| crystal | space group | system | method | remark | result |
|---|---|---|---|---|---|
| a single N adatom on Re(0001) | - | - | RPBE | the same calculation in r2SCAN+rVV10 missed its lab check on barriers | ΔE_hop, easy direction 0.548 eV |
| OH-terminated α-cristobalite SiO2(101) with 4.9 single Si-OH groups per nm² | - | band of the bend of NH bonded to Hf and N (mixed with the rock of CH3 bonded to N; the higher in wavenumber of 2 such; one mode per cell) at the reacting site after the step O-HfCl3* + Me2NNH2 → O-HfCl2(NHNMe2)* + HCl (earlier: HfCl4 binds at O-H and loses Cl as HCl), computational cell 1.6 nm² in area | r²SCAN+rVV10 | not checked against measurements; the product may have lower forms | infrared intensity per cell for polarization perpendicular to the surface 1.6 km/mol |
| hydroxylated α-Al2O3(0001), with 15.3 bridging OH per nm² | - | Co atom (in a molecule with no bond to the surface; bonded to 7 C) of intact adsorbed CoCp(CO)2, coverage 0.73 per nm² | PBEsol ΔSCF on r²SCAN+rVV10 geometries | its lab check passed, but had no case like this; its calibration, in a metal, may not carry over; less sure for a transition metal in a compound | Co 2p3/2 core-level binding energy (CLBE, from the surface's pre-adsorption vacuum level, aligned to one measured peak) 785.69 eV |
| Ge(111), with one H on each top Ge atom | - | etch step (*Ge)3GeCl + HF(g) → (*Ge)2GeClF + *GeH (HF breaking the Ge-Ge back bond), 1.25 nm² cell | r²SCAN+rVV10 | - | interatomic Ge-F distance in the activated complex (bond made by the reaction) 1.99 Å; interatomic Ge-H distance in the activated complex (bond made by the reaction) 1.75 Å; r(F-H) at the TS, bond broken 1.17 Å; Ge–Ge distance at the saddle point, bond broken by the reaction 3.09 Å; lower bound for the TS imaginary mode (magnitude) 725 cm⁻¹ |
| amorphous Ga-Zn oxide (Ga:Zn = 1:1) | - | O atom (bonded to 2 Ga and 1 Zn; 3.38 Å from the defect) at an O vacancy (charge +2; the missing O was bonded to 1 Ga and 3 Zn; nearest metals Ga at 2.1 Å, Zn at 2.2 Å, Zn at 2.3 Å, Zn at 2.4 Å and Zn at 3.7 Å) | r2SCAN meta-GGA | not checked against measurements; a learned potential made the glass; without the cell's charged background, about 0.2 eV higher per unit of positive charge; with the core hole its sign may differ | initial-state O 1s core-level shift (CLS) from the mean O binding energy in the defect-free film 0.68 eV; initial-state O 1s core-level binding energy shift relative to the same atom in the defect-free structure 0.34 eV |
| ferroelectric orthorhombic hafnium dioxide | - | complex formed by Ti substituting for Hf and Zr substituting for Hf, charge +1, spin 1/2, about C1 symmetry, nucleus: O with 2 Hf at 2.14 to 2.26 Å, 1 Ti at 2.15 Å and 1 O at 2.30 Å, with the most spin | PBEsol on HSE06 geometries | a lower, rearranged state exists; the electron may be partly the host's own | ¹⁷O Fermi contact term -32.0 MHz; ¹⁷O dipolar hyperfine coupling T (A∥ = a_iso + 2T) -73.4 MHz; CQ(¹⁷O) -6.62 MHz; ∫(ρ↑ − ρ↓) dV over the atom's Voronoi cell 0.483 electrons |
| the reaction Hf(CH3)2Cp2* → Hf(CH2)(CH3)Cp2* + H* on Hf/N-terminated HfN(100) | - | - | RPBE//rev-vdW-DF2 | the barrier may be too low, as DFT didn't follow the whole path | transition-state energy referenced to the vapour-phase reactant 1.56 eV |
| zinc blende gallium monoarsenide | - | complex formed by an As-on-Ga antisite defect and Be substituting for Ga, charge +1, Cs symmetry, local vibrational mode: the 2nd highest of 3 | r2SCAN meta-GGA | - | fraction of the mode's kinetic energy localized on the defect's Be atom 0.93; squared amplitude of the normalised mass-weighted eigenvector on one As atom at a distance of 2.31 Å from the defect Be 0.02; vibration angle of the defect's Be atom from a ⟨100⟩ direction 14 deg |
| non-crystalline In-Ga oxide of metal composition In:Ga = 2:1 | - | O atom (bonded to 2 In and 1 Ga at 1.87 to 2.29 Å), melt-quench model no. 8, without defects | r²SCAN with semicore states | such values missed their lab check; a learned potential made the glass | ¹⁷O NMR quadrupolar coupling parameter C_Q 4.40 MHz |
| the gas-phase abstraction Ru(Me-amd)2(CO)2 + OH → Ru(CH3NC(CH3)NCH2)(Me-amd)(CO)2 + H2O | - | Me-amd: N,N'-dimethylacetamidinate | r²SCAN-D4//ωB97X-D3(BJ) | the same calculation in ωB97M-V missed its lab check on transition metals' reaction enthalpies | enthalpy change of the reaction at 298 K -145.1 kJ/mol |
| Ge vacancy near the interface of pseudomorphic Ge on Si(001) | - | at a depth of 3.6 Å in the Ge from interface 1, site bound to 4 Ge, Fermi energy at the Ge valence band edge, Ge as reference state | HISS | one site in one model; not checked against measurements | formation energy, charge state 0 2.54 eV; formation energy, charge state -1 2.75 eV; formation energy, charge state -2 3.24 eV |
| homogeneous gas reaction WBr5 + SiF2 → W(SiBrF2)Br4 (bond insertion) | - | - | r²SCAN-D4//ωB97X-D3(BJ) | the same calculation in ωB97M-V missed its lab check on transition metals' reaction enthalpies; strong spin-orbit coupling is left out; an atom bridges the metal and another atom in the product | enthalpy change of the reaction at 298 K -163.4 kJ/mol |
| Si–Ge bond cleavage in SiF3-Ge(GeH3)3 (a cluster model of SiGe) by HF2⁻ in aqueous solution | - | 3 additional explicit water molecules, 1 M etchant, associative mechanism | ωB97M-V/SMD//B3LYP-D4 | this method missed its lab check | free energy of the pre-reaction complex with respect to the isolated reactants at 25 °C 22.6 kJ/mol; free-energy difference at 25 °C (first intermediate, an adduct, minus separated reactants) -9.1 kJ/mol; G(TS2) − G(separated reactants) for the Si–F bond-forming and H-transfer step at 25 °C 6.9 kJ/mol; G(INT2, adduct) − G(separated reactants) at 25 °C -14.3 kJ/mol; ΔG(INT3) vs. separated reactants (bond broken, new group on the center, 25 °C) -13.8 kJ/mol; Gibbs free energy change from the separated reactants to the product complex at 25 °C -124.7 kJ/mol |
| Pb/Ta co-substituted rutile TiO2 (1 Pb and 2 Ta per 16 f.u., each replacing one Ti) | - | lowest-energy configuration in the search, zero-stress geometry, symmetry P1, a ≤ b along the parent rutile axes | DFT (PBEsol) | not checked against measurements; the rutile cell can't hold a distortion that may lower it; the cell is polar, so this may be a frozen ferroelectric's response; undoped rutile TiO2 comes out much too soft; includes local shifts around the defects | formal-charge ionic polarization 7.0 μC/cm² |
| rock salt magnesium monoxide | - | Mn substituting for Mg, charge +2, spin 3/2, about Oh symmetry, nucleus: Mn with 6 O at 1.93 Å, part of the defect and with the most spin | HSE06 hybrid DFT | - | ∫(ρ↑ − ρ↓) dV over the atom's Voronoi cell 3.004 electrons; atomic s spin population ρs (PAW sphere) 0.017 electrons; local p-channel spin population (PAW-sphere projection) 0.032 electrons; integrated d spin density inside the atomic PAW sphere 2.962 electrons |
| 4H-carborundum | P63mc | complex formed by H in an interstitial position and O in an interstitial position, net spin moment: 1 μB for charge 0, 0 μB for charge -1, metastable defect configuration for charge 0 | HISS | one charge is never the lowest (negative U); such values missed their lab check | Franck–Condon relaxation energy in charge state 0 after a vertical transition from charge state -1 0.61 eV; dimensionless Huang–Rhys coupling constant S for the defect relaxing in charge state 0 from its charge -1 geometry 7.1; effective vibrational energy ħΩ of the charge 0 state along the 0/-1 configuration coordinate 82 meV; Franck–Condon relaxation energy in charge state -1 after a vertical transition from charge state 0 0.85 eV; dimensionless Huang–Rhys coupling constant S for the defect relaxing in charge state -1 from its charge 0 geometry 8.6; effective vibrational energy ħΩ of the charge -1 state along the 0/-1 configuration coordinate 96 meV |
| aqueous conversion of [Y(C2H4O7P2)(H2O)4]⁻ (capped trigonal prismatic, singlet, ligand bound by 3 phosphoryl O, protonated at alcohol O) to [Y(C2H5O7P2)(OH)(H2O)5]⁻ (square antiprismatic, singlet, ligand bound by 2 phosphoryl O, protonated at alcohol O and phosphoryl O) | - | balanced by liquid water; ligand, in any protonation state: 1-hydroxyethane-1,1-diphosphonate | ωB97M-V/SMD//B3LYP-D4 with no outer waters | not checked against measurements | standard free energy change ΔG° at 25 °C 31.4 kJ/mol |
| ZrSiO4 | I41/amd | P on Si's site next to a vacancy of Zr, charge -1, C1 symmetry, local vibrational mode: the highest of 3 found about its light atoms, mainly a stretch of O-P | r2SCAN meta-GGA | its lab check passed, but had no case like this | ¹⁶O → ¹⁸O isotope shift of the harmonic frequency for an O atom 1.50 Å from the defect P atom -30.9 cm⁻¹ |
| diamond cubic elemental silicon | - | Al in an interstitial position, q = +2, point group Td | PBEsol at r²SCAN's lattice | - | Al–Si separation averaged over 4 neighbours of the defect's aluminum atom (64-site supercell, single-k-point sampling) 2.486 Å |
| molybdenum (110) with 0.5 monolayer of adsorbed oxygen in threefold hollow sites, forming a (2×1) superstructure | - | one impact of a neutral 50 eV Ar atom, incident along the surface normal, impact point 0.1 Å from the centre of the widest gap among the topmost atoms, path 1.57 Å from Mo at 0.1 Å below the top and 1.60 Å from Mo at 0.1 Å below the top, substrate at 0 K, depths relative to the highest host atom, positive downward | r²SCAN molecular dynamics | one trajectory, not a mean | ΔPE at 0.8 fs -0.04 eV; ΔPE at 5 fs 0.00 eV; ΔPE at 9.2 fs 0.41 eV; ΔPE at 13.4 fs 1.93 eV; ΔPE at 17.8 fs 6.77 eV; ΔPE at 22.5 fs 18.13 eV |
| hydroxylated monoclinic ZrO2(-111), with 4.5 bridging OH per nm² | - | reaction O-H* + (O)2Zr(NEtMe)2* → (O)3Zr(NEtMe)* + HNEtMe (later ligand exchange; following O-H* + Zr(NEtMe)4 → O-Zr(NEtMe)3* + HNEtMe and then O-H* + O-Zr(NEtMe)3* → (O)2Zr(NEtMe)2* + HNEtMe; the grafted Zr is bonded to four O of the surface), 1.33 nm² cell | rev-vdW-DF2//r²SCAN+rVV10 | r2SCAN+rVV10 missed its lab check on barriers; may be largely strain | Ea, measured from an intermediate 0.63 eV; activation barrier for the reverse reaction, starting from the adsorbed products 0.47 eV |
| SiH3SiH2SiH2 on IrSi(011) (axes b < a < c), Si termination, precovered with 8.9 Cl per nm² | - | slab area 1.57 × 10⁻¹⁴ cm² per cell | RPBE//rev-vdW-DF2 | the same calculation in rev-vdW-DF2 missed its lab check on clean surfaces | formation energy relative to SiH4(g) and H2(g) 0.59 eV |
| non-crystalline In-Ga oxide of metal composition In:Ga = 1:1 | - | In atom (bonded to 5 O; 3.74 Å from the defect) at an O vacancy with one H 3.4 Å away (charge -1; as H on metal; the missing O was bonded to 3 In and 1 Ga; the metals nearest to the vacant site are In at 1.5 Å, In at 2.0 Å, Ga at 2.2 Å, In at 3.3 Å and Ga at 3.6 Å) | r2SCAN meta-GGA | such values missed their lab check, which had only other elements; a learned potential made the glass; metals trap two of the electrons, and in HSE06 such forms are almost never as stable as charge +1 | ¹¹⁵In quadrupole coupling C_Q (eQV_zz/h) 139 MHz; quadrupole asymmetry parameter η 0.62 |
| the reaction Ir(acac)3* → Ir(acac)2* + acac* on Ir(111) precovered with 3.7 CO per nm² | - | 1.61 nm² cell, acac: acetylacetonate | optB88-vdW//rev-vdW-DF2 | the same calculation in rev-vdW-DF2 missed its lab check on clean surfaces' barriers; DFT didn't follow the whole path | forward activation barrier from the adsorbed reactant 1.26 eV |
| the reaction SiH2Cl2* → SiH2Cl* + Cl* on Si-terminated CoSi2(111) precovered with 3.6 CO per nm² | - | 1.12 nm² cell | r²SCAN+rVV10//rev-vdW-DF2 | the same calculation in rev-vdW-DF2 missed its lab check on clean surfaces' barriers | forward activation barrier from the adsorbed reactant 0.92 eV; reverse activation energy relative to the separately adsorbed products 1.34 eV; transition-state energy referenced to the vapour-phase reactant 0.46 eV; change in transition-state energy from the clean surface, with both energies relative to the gas -0.03 eV |
| net deposition reaction MoCl4 (g) + 4 SiH3N(CH3)2 (g) -> MoSi2 (s) + 4 CH3NCH2 (g) + 2 SiCl2 (g) + 8 H2 (g) | - | - | r²SCAN+rVV10//rev-vdW-DF2 | this method missed its lab check, putting depositions too far uphill | ΔEel for the reaction 5.71 eV; Gibbs free energy change at 200 °C for gaseous reactants and products each at 1 bar -0.61 eV; Gibbs free energy change at 300 °C for gaseous reactants and products each at 1 bar -1.71 eV; Gibbs free energy change at 400 °C for gaseous reactants and products each at 1 bar -2.82 eV |
| Rh(111) + 4.0 I/nm² (adsorbed on the bare surface) | - | reaction 1/2 I2(g) → I(surface), periodic surface cell, 0.75 nm² in area | r²SCAN+rVV10 | this method missed its lab check; r2SCAN+rVV10's magnetism here may be an artefact | average reaction energy from zero to this coverage -2.48 eV; incremental reaction energy, averaged from 1.3 per nm² up to this coverage -2.46 eV |
| transition state of the gas-phase protolysis Ir(CH2CHCHCH2)Cp + HI → Ir(CH2CHCHCH2)I + CpH | - | singlet PES | ωB97X-D3(BJ) | - | r(H–C) for the bond being formed 1.16 Å; H–C Mayer bond order (forming bond) 0.74 |
| cobalt monosilicide | P213 | freestanding 0.62-nm-thick (110)-oriented thin film, N = 12 layers, Si-terminated both sides, cleaved 0.58 Å above the next mixed Co/Si layer, H coverage 3.7 atoms/nm² (ordered, top face only), T = 300 K, current ∥ [1-10] | r2SCAN meta-GGA | not checked against measurements; magnetic here, unlike the bulk, perhaps spuriously; functionals differ widely on its moments | G_ball/W (ΔEF = -0.2 eV) 2.13 G₀/nm; G_ball/W (ΔEF = -0.1 eV) 1.47 G₀/nm; G_ball/W (ΔEF = +0.1 eV) 1.06 G₀/nm; G_ball/W (ΔEF = +0.2 eV) 1.48 G₀/nm |
| zinc-blende-type GaN alloyed with Li and Ti at cation fractions of 12.5% and 25%, respectively | - | fully relaxed, single Ga30Ti12Li6N48 SQS | r²SCAN+rVV10 | not checked against measurements | a-axis lattice constant 4.523 Å |
| Mn diffusion along the coincidence interface of Cu(111) with Al-terminated wurtzite AlN(0001) | - | 13:9 surface unit cells, twist angle 13.9°, in-plane strain in AlN of -2.2% and -2.2% | r2SCAN meta-GGA | this method missed its lab check; an idealized interface | Q along [-101] (formation + migration) 1.91 eV; Q along [1-21] (formation + migration) 1.91 eV; activation energy difference relative to bulk diffusion, along the easiest direction 0.02 eV; Qgb,min − Q_bulk + E_seg -0.07 eV |
| hydroxylated hexagonal La2O3(0001) (10.0 OH/nm²) | - | surface O atom (bonded to O and 5 La; 3.5 Å below the adsorbate-free surface's top heavy atom) beside reacted F2 (split into 2 × F (on La)), adsorbate coverage of 0.83 per nm² | PBEsol ΔSCF on r²SCAN+rVV10 geometries | its lab check passed, but had no case like this; one of several forms of this termination; the surface is metastable, as it has a lower form; other products may be lower; a little less sure, as it converged slowly | O 1s core-level binding energy (CLBE, from the surface's pre-adsorption vacuum level, aligned to one measured peak) 535.34 eV |